trigonal CaCd₂Si₂I₆F₈ (P-3) | r2SCAN meta-GGA | atomic volume: 30.3 A^3/atom
triclinic Mg₁₅BeSnSi₁₅As₂₄P₈ (P1), (1-10) surface plane | r2SCAN meta-GGA (remark: may be polar) | surface energy γ: 0.77 J/m^2